crystal, symmetry, case, method, remark, ΔE_sub [eV]
orthorhombic barium scandium sulfide Ba3Sc2S6, Fmmm, "Ba-site Sr (13-fold site), on 1 of 9 sublattice sites", GGA-PBE, doubtful: it includes the strain energy of another functional's geometry, 0.39
cubic Be4PdZn intermetallic, F-43m, "Zn-site Ni, on 1 of 4 sublattice sites", vdW-DF-C09, doubtful: it includes the strain energy of another functional's geometry, -0.13
monoclinic ordered Mg0.5Cd0.5Cl2, C2/m, "Cd-site Sb, on 1 of 6 sublattice sites", MACE-MPA-0+D3(BJ) (machine-learned potential), -, 1.85
monoclinic ordered Ge1.5Si1.5N4, C2, "Ge-site Al (site 1 of 2), on 1 of 6 sublattice sites", RPBE, doubtful: it includes the strain energy of another functional's geometry, -1.91